DFT results

Within r2SCAN+rVV10, LiGeI3 (P1, #1) is found to have a density of 4.67 g/cm³, an energy above competing phases of 31 meV/atom and a cohesive energy of 2.71 eV/atom.
Within r²SCAN, YBe2Al2 (I4/mmm, #139) is found to have a lowest optical vibration at Γ of 182 cm⁻¹ and a highest vibration at Γ, without the longitudinal shift of 592 cm⁻¹.